unsupported 8-cation-layer ZrO2 (112) slab cleaved from the tetragonal P42/nmc phase, H2O adsorbed on both surfaces at 1 per 37 Å² each, indexed to lattice parameters 3.6, 3.6 and 5.2 Å by one-shot HSE06 on r2SCAN+rVV10 orbitals and geometries (remark: not checked against measurements; it may have no barrier to the lower form; only metastable) → relative energy ΔE taking the bulk m-phase (P21/c) and isolated H2O at 0 K as zero 266.8 meV per cation
free-standing (001) slab of monoclinic (P21/c) Hf0.5Zr0.5O2 with 6 cation layers, layered Hf/Zr ordering, 4 adsorbed H2O per face, 27 Å² surface cell by LDA on r2SCAN+rVV10 geometries (remark: not checked against measurements) → relative energy ΔE taking the bulk m-phase (P21/c) and isolated H2O at 0 K as zero -470.5 meV per cation, E(parent bulk) − E(monoclinic P21/c bulk) 0.3 meV per cation
unsupported 8-cation-layer HfO2 (100) slab cleaved from the tetragonal P42/nmc phase, H2O adsorbed on both surfaces at 3 per 37 Å² each, indexed to lattice parameters 3.6, 3.6 and 5.2 Å by PBEsol on r2SCAN+rVV10 geometries (remark: not checked against measurements; it may have no barrier to the lower form; only metastable) → relative energy ΔE taking the bulk m-phase (P21/c) and isolated H2O at 0 K as zero 42.4 meV per cation